Simulation summary

Compound & Case & Method & Remark & Theoretical bandgap from the top of the filled bands to the bottom of the empty bands in the doped cell, on the sampled k-mesh [eV] \\
\hline
MgZnO2 (Pmc21) with Ge on 12.5% of the Zn sites (2.6×10²¹ cm⁻³) & ordered alloy, periodic array of neutral dopants, at the undoped r2SCAN lattice, site symmetry m, no spin-orbit coupling & LAK on r2SCAN geometries & not checked against measurements; the host is distorted throughout the cell; another form is close in energy, and other methods may prefer it & 2.160 \\